compound	space group	method	density of states N(E) averaged over approximately E$_F$ ± 0.4 eV [states/eV per atom]
Ca$_3$Al$_2$Ge$_2$	Immm, no. 71	DFT (PBE)	0.320